Calculated properties

Q: What does DD-r²SCAN give for the point defect Be_Al in wurtzite aluminum nitride (in its lowest form at each charge) (remark: not checked against measurements)?
A: The algebraically smallest eigenvalue of P_ij, the elastic dipole tensor, in the 0 charge state (positive if the crystal expands) is -3.5 eV, the intermediate principal elastic dipole component, charge 0 (sign convention: positive = expansive) is -3.5 eV and the maximum eigenvalue of the elastic dipole tensor P_ij for q = 0 (positive = expansive) is -0.3 eV.

Task: estimate the RPBE at r²SCAN's lattice result for B on Si's site in 4H-SiC in P63mc (4H polytype, charge -1, C3v symmetry).
Answer: average distance between the defect B atom and 4 neighboring C atoms 1.759 Å

Q: What does rev-vdW-DF2 give for NH₂ on clean NiSi(010) (Pnma setting, b the shortest axis) (coverage 0.89 per nm², intact) (remark: not checked against measurements; may include a relaxation of the slab itself; the thin slab distorts; the surface is metastable, as it has a lower form)?
A: The adsorbate binding energy E_b (more negative = stronger binding) is -3.56 eV.

Task: estimate the B3LYP-D4/C-PCM result for the aqueous cleavage of the Si-O bond of Si(OH)3-OH by H2O2 (keeping its O-O bond) (3 further explicit waters, etchant at 1 mol/L, associative path) (remark: this method missed its lab check).
Answer: Gibbs free energy rise ΔG (25 °C, between the two barrier-defining points of ωB97M-V) 75.5 kJ mol⁻¹

Task: estimate the r²SCAN+rVV10 result for SiH₄/a-InGaZnO₄, clean amorphous surface (coverage 0.86 per nm², intact) (remark: one small patch, and a learned potential made the glass; at best metastable, as a reacted form is lower in r2SCAN+rVV10).
Answer: shortest bond from adsorbate H to surface Zn 1.86 Å and largest Si-H bond length change upon adsorption 0.051 Å

Q: What does ωB97M-V//ωB97X-D3(BJ) give for gaseous In(SH)2⁺ (cation of: bis(sulfanyl)indium)?
A: The spin multiplicity of the ground state is 1.

Q: What does rev-vdW-DF2 give for the reaction SiH3Cl* → SiH2Cl* + H* on Si-terminated CoSi2(111) precovered with 16.1 Si per nm² (1.12 nm² cell) (remark: not checked against measurements)?
A: The reaction energy with each species adsorbed separately is -0.85 eV.

Task: estimate the LAK ΔSCF on r²SCAN geometries result for an In atom (neighbours O at 2.08, 2.11, 2.11, 2.15 and 2.21 Å; nearest metal In at 3.12 Å; 2.4 Å from the defect) at interstitial H (charge +1; as a hydroxyl; nearest metals In at 2.4 Å, In at 2.4 Å, In at 2.8 Å, In at 2.9 Å and In at 3.3 Å) in non-crystalline In₂O₃ (remark: not checked against measurements; a learned potential made the glass; without the cell's charged background, about 0.2 eV higher per unit of positive charge).
Answer: In 3d core-level binding energy shift relative to the In average in the defect-free film 0.09 eV

Task: estimate the r²SCAN+rVV10 result for a free-standing (110) film of 8 cation layers cut from polar orthorhombic (Pca21) Hf0.5Zr0.5O2 (polar axis c, Hf and Zr in alternate planes, with 5 H2O taken up on each face per 37 Å² cell) (remark: this method missed its lab check).
Answer: surface energy per unit area (mean of both faces, relative to the crystal and free H2O at 0 K) -1.0 J m⁻² and binding energy per adsorbed H₂O relative to the pristine film (negative for favorable binding) -1.341 eV

Task: estimate the ωB97M-V//ωB97X-D3(BJ) result for dissociative electron attachment to gas-phase MoBr₂(CO)₃ producing MoBr₂(CO)₂⁻ and CO (remark: not checked against measurements; a ground state's spin is unsure).
Answer: thermodynamic threshold energy at 0 K -2.03 eV

Q: What does transition-state theory on r²SCAN+rVV10 give for the reaction CH2* → CH* + H* (decomposition of an adsorbed fragment; the group's H moves to a surface Si atom that is two bonds from its site) bridging the two atoms of one dimer (Si and Si) on otherwise clean Si(001)-(2×1) surface (2.36 nm² cell) (remark: this method missed its lab check on barriers)?
A: The decadic logarithm of the kinetic constant for passing over the barrier, k in s⁻¹, at 400 °C is -2.9, the decadic logarithm of the kinetic constant for passing over the barrier, k in s⁻¹, at 600 °C is 0.8, the decadic logarithm of the kinetic constant for passing over the barrier, k in s⁻¹, at 800 °C is 3.1 and the decadic logarithm of the kinetic constant for passing over the barrier, k in s⁻¹, at 1000 °C is 4.8.

Task: estimate the B2GP-PLYP-D3(BJ)//ωB97X-D3(BJ) result for the gas-phase reaction e + Ru(CO)₄(NH₃) → CO⁺ + Ru(CO)₃(NH₃) + 2e (remark: not checked against measurements).
Answer: thermodynamic threshold energy at 0 K 15.20 eV

Task: estimate the ωB97X-D3(BJ) result for the product complex of the gas-phase reaction Hf(N(CH3)2)3Cp + SiH(NH2)3 → HfH(N(CH3)2)2Cp + Si(NH2)3(N(CH3)2) (singlet; second reactant: a molecular model of a hydride on nitride; surface modeled: silicon nitride).
Answer: Hf–N distance (bond broken in the reaction) 2.44 Å, bond order (Mayer) of the Hf–N bond broken on going from reactants to products 0.33, Si–H distance (bond broken in the reaction) 1.77 Å, bond order (Mayer) of the Si–H bond broken on going from reactants to products 0.44, d(Hf–H) for the bond formed by the reaction 2.01 Å and MBO of the Hf–H bond that forms in the reaction 0.50

Q: What does HSE06 + transition-state theory with r²SCAN prefactors give for amorphous indium gallium zinc oxide (In:Ga:Zn = 3:1:2 in atomic ratio) with interstitial hydrogen (mean over samples) (remark: a learned potential made the glass; the activation energy is too high, to judge by measurements)?
A: The log10 of the defect diffusivity in cm²/s, charge +1, 100 °C is -18.0, the log10 of the defect diffusivity in cm²/s, charge +1, 200 °C is -14.5, the log10 of the defect diffusivity in cm²/s, charge +1, 300 °C is -12.2 and the log10 of the defect diffusivity in cm²/s, charge +1, 400 °C is -10.6.

Q: What does transition-state theory on r²SCAN+rVV10 give for tricarbonyl(trimethylenemethane)ruthenium adsorbed on a full inhibitor layer of bis(dimethylamino)dimethylsilane (bound by SiMe2(NMe2)2 + H* → SiC4H12N* + C2H7N; 1.8 per nm²) on amorphous Al2O3 with 7.2 OH per nm² (1.11 nm² cell) (remark: not checked against measurements; one patch of a glass that a learned potential made; the slab has a lower form; with estimated vibrations)?
A: The log10 of the rate coefficient for molecular desorption in s⁻¹ at 150 °C is 12.3.

Q: What does HSE06 on r²SCAN geometries give for an In atom (bonded to 6 O; 3.53 Å from the defect) at an O vacancy holding one H (charge -1; as H on metal; the missing O was bonded to 2 In and 1 Ga; nearest metals In at 1.4 Å, In at 1.9 Å, Ga at 2.2 Å, In at 3.4 Å and In at 3.4 Å) in In-Ga-O in the amorphous phase (In:Ga at. ratio 2:1) (remark: such values missed their lab check, which had only other elements; a learned potential made the glass; metals trap two of the electrons, and in HSE06 such forms are almost never as stable as charge +1)?
A: The ¹¹⁵In quadrupolar coupling constant C_Q is -94 MHz.

Task: estimate the optB88-vdW//rev-vdW-DF2 result for Co(tmeda)(C2H5)Cl adsorbed on Co(0001) (tmeda: tetramethylethylenediamine) (remark: the same calculation in rev-vdW-DF2 missed its lab check; some starts fell apart, so it may be short-lived).
Answer: formation energy w.r.t. Co(s) + CH₄(g) + NH₃(g) + HCl(g) + H₂(g) 5.08 eV

Q: What does r2SCAN give for a Ga atom (with a share of the trapped electrons; neighbours O at 1.90, 1.93, 2.08 and 2.19 Å; nearest metal Ga at 2.42 Å; 1.79 Å from the defect) at an O vacancy (charge 0; the missing O was bonded to 3 Ga; nearest metals Ga at 1.3 Å, Ga at 1.8 Å, Ga at 1.9 Å, Ga at 3.2 Å and Ga at 3.4 Å) in non-crystalline Ga₂O₃ (remark: a learned potential made the glass; includes a lasting rearrangement of the glass)?
A: The change in s-orbital occupation in the atomic sphere relative to the same atom in the defect-free structure is 0.09.

Task: estimate the scalar-relativistic MP2 result for an isolated neutral Co–Tc atom pair (lowest electronic state found, relative to the separate atoms) (remark: not checked against measurements; less sure, as one determinant describes the pair poorly).
Answer: interaction energy at a separation of 0.9 Å 172.1 eV and interaction energy at a separation of 2 Å -1.049 eV

Task: estimate the r²SCAN+rVV10//rev-vdW-DF2 result for the reaction RuCp2* → Ru(Cp)* + (Cp)* on Ru(10-15) precovered with 1.8 (Cp) per nm² (1.69 nm² cell) (remark: the same calculation in rev-vdW-DF2 missed its lab check on clean surfaces' barriers; the barrier may be too high, as the path starts above the reactants' lowest state; it binds differently on the clean surface).
Answer: transition-state destabilization relative to the clean surface, both energies referenced to the gas (positive = less stable) 2.04 eV

Task: estimate the rev-vdW-DF2 result for I in place of one Al atom 2.1 Å below the Al/Ni-terminated NiAl(110) surface.
Answer: I height above the topmost atoms of the clean surface -1.91 Å, off-centre displacement of the iodine atom 0.22 Å, nearest I–Ni separation 2.50 Å, nearest I–Al separation 2.97 Å, I Bader charge -0.24 e and max. host atom displacement 0.28 Å

Task: estimate the r2SCAN result for the point defect Be_Hf in m-hafnium oxide (net spin 0 μB at charge 0 and 1 μB at charge -1, in a metastable form at charge -1) (remark: it has rearranged away from the named sites; the same atoms are lower as another defect; one charge is never the lowest (negative U); one vibration describes it poorly; from an extrapolated curve; such values missed their lab check).
Answer: Huang–Rhys factor on the q = 0 potential energy surface, starting from the q = -1 structure 26

Task: estimate the r²SCAN-D4//ωB97X-D3(BJ) result for gaseous Ru(CO)3(py) (name: tricarbonyl(pyridine)ruthenium) (remark: not checked against measurements).
Answer: vertical ionization potential 7.44 eV, IE_ad 6.66 eV, vertical electron affinity 0.92 eV, adiabatic electron affinity 1.30 eV and vertical detachment energy of the anion 1.42 eV

Q: What does r²SCAN on r²SCAN+rVV10 geometries give for intact adsorbed SiMe3(NMe2) on dried amorphous SiO2, with strained, exposed Si and 1.4 free OH per nm² (coverage 0.69 per nm²) (remark: one small patch, and a learned potential made the glass; the surface is metastable, as it has a lower form)?
A: The E_vac(with adsorbate) − E_vac(without adsorbate) is -1.20 eV.

Q: What does r²SCAN+rVV10 give for the reaction N-SiH2(NEt2)* + NH3 → N-SiH2(NH2)* + HNEt2 (co-reactant's ligand exchange; following N-H* + SiH2(NEt2)2 → N-SiH2(NEt2)* + HNEt2; the grafted Si is bonded to one NH of the surface) on β-Si₃N₄(0001) terminated with 6.0 NH₂ and 6.0 NH groups per nm² (1.50 nm² cell)?
A: The Bader atomic charge Q(Si) of the reacting atom in the transition-state structure is 3.00 e and the Bader atomic charge Q(H) of the reacting atom in the transition-state structure is 0.50 e.

Task: estimate the PBE0-D3(BJ) result for the gas-phase reaction VOCl3 + HF → VOFCl2 + HCl (remark: not checked against measurements).
Answer: ΔrH(298 K) -6.0 kJ mol⁻¹ and reaction entropy at a temperature of 298 K and a pressure of 1 bar 11 J/(mol K)

Q: What does r2SCAN give for a substrate-free layer, 0.67 nm thick, parallel to the (110) plane of Mo (molybdenum) in Im3̄m (3 atomic layers, with 7.1 F atoms/nm² adsorbed in an ordered layer on the top face, 300 K, current along [001]) (remark: not checked against measurements)?
A: The G_ball/W is 9.25 G₀/nm, the area-normalized ballistic conductance is 1.07 ×10¹⁵ S/m², the conductance per unit cross section relative to bulk in the ballistic limit is 0.870, the conductivity ratio σ/σ_bulk assuming equal, constant relaxation times is 0.679 and the ballistic conductance ratio G/G_clean (same crystallographic direction) is 0.722.

Q: What does rev-vdW-DF2//r²SCAN+rVV10 give for 2,2,6,6-tetramethyl-3,5-heptanedione (enol) adsorbed on hydroxylated monoclinic ZrO2(-111), with 4.5 bridging OH per nm² (coverage 0.56 per nm², intact) (remark: not checked against measurements; at best metastable, as a reacted form is lower in r2SCAN+rVV10)?
A: The adsorbate binding energy E_b (more negative = stronger binding) is -1.06 eV.

Task: estimate the r2SCAN result for SiGe (F-43m) with Ga replacing 0.926% of the Si atoms (2.2×10²⁰ cm⁻³) (ordered alloy, periodic array of neutral dopants, at the undoped r2SCAN lattice) (remark: not checked against measurements).
Answer: average linear lattice expansion if the cell were free to relax 0.019 %, linear lattice dilation per unit dopant density 0.86 Å^3 and theoretical shift in band-gap energy when only the dopants' lattice strain is included 0.001 eV

Q: What does r²SCAN+rVV10 give for Al:Hf₀.₅Zr₀.₅O₂ in the antipolar Pbca phase, 6.25 cation% Al, with compensating V_O on 1.56% of O sites (clamped to the polar phase's (111) plane at +1% biaxial strain, in its own lowest orientation, one quasi-random Hf15Zr15Al2O63 cell)?
A: The average AIM (Bader) charge of Al is 2.59 e, the average AIM (Bader) charge of Hf is 2.73 e, the average AIM (Bader) charge of Zr is 2.68 e and the average AIM (Bader) charge of O is -1.37 e.

Task: estimate the rev-vdW-DF2//r²SCAN+rVV10 result for the reaction Hf(SCH3)2* + 2 F* → Hf vacancy + HfF2(SCH3)2(g) at a top Hf atom (originally bonded to 6 F) on (100) HfF₄ surface (1.52 nm² cell) (remark: not checked against measurements; a state may be metastable).
Answer: desorption energy (E_des) of the etch product 3.16 eV

Task: estimate the ωB97M-V/SMD//B3LYP-D4 result for the aqueous cleavage of the Si-Si bond of SiH2(SiH3)-SiH3 (a cluster model of silicon) by F⁻ (3 further explicit waters, etchant at 1 mol/L, associative path) (remark: this method missed its lab check; the change with temperature is unreliable; rough, as its top isn't a saddle).
Answer: effective activation Gibbs energy at 80 °C (maximum rise above the lowest preceding minimum, reactants included) 107.6 kJ mol⁻¹ and log10 of the pseudo-first-order Eyring rate constant per bond in s⁻¹ at 80 °C and 1 mol/L etchant -3.0